Calculated properties

Compound & Space group & Case & Theory & Remark & Result \\
\hline
one silver atom incorporated on the nickel sublattice of NiAl at 1.4 Å below the aluminum-terminated (100) face & - & - & r²SCAN+rVV10 on rescaled rev-vdW-DF2 geometries & the same calculation in rev-vdW-DF2 missed its lab check on pure metals; metastable, as a structure with a displaced host atom lies lower; reference state: run without spin, though it may be magnetic & ΔE_seg (this site minus the equivalent site at 4.3 Å depth) -0.07 eV \\
ZnS (zinc monosulfide) & F-43m & Na_Zn at the (111) intrinsic stacking fault, charge state -1 & r²SCAN & not checked against measurements & dopant segregation energy at the site closest to the fault plane, taken from the side of the polar fault with the lower dopant energy, negative values meaning segregation is favored -0.038 eV \\
ZrN & Fm-3m & B on N's site at the coherent twin boundary through the cations on (111) & PBEsol on r²SCAN geometries & not checked against measurements; the reference site may not be converged & segregation energy at the site closest to the fault plane (negative = bound) 0.001 eV; minimum segregation energy among sites near the fault, negative if attractive -0.063 eV \\
SiC & F-43m & S on Si's site at the intrinsic stacking fault on (111), charge 0 & HSE06 on r²SCAN geometries (VASP) & not checked against measurements; a lower structure may be missing & segregation energy at the site closest to the fault plane (negative = bound) 0.001 eV; segregation energy to the near-fault site favored by r2SCAN, though not by this method, with negative values indicating binding 0.016 eV \\
single Zr-for-Si substitution in the terminating Co/Si plane of CoSi(100) & - & - & r²SCAN+rVV10 on rescaled rev-vdW-DF2 geometries & the same calculation in rev-vdW-DF2 missed its lab check on pure metals; the slab may have a lower magnetic state & ΔE_seg (this site minus the equivalent site at 4.4 Å depth) -1.64 eV \\
S_Ta defect at a depth of 0.6 Å in N-terminated ε-TaN(10-11) & - & S moves off-site on relaxation & RPBE on rescaled rev-vdW-DF2 geometries & the same calculation in rev-vdW-DF2 missed its lab check on pure metals; metastable, as the impurity lies over 1 eV lower away from the site; reference state: metastable, as a structure with a displaced host atom lies over 1 eV lower & ΔE_seg (this site minus the equivalent site at 3.7 Å depth) -6.22 eV \\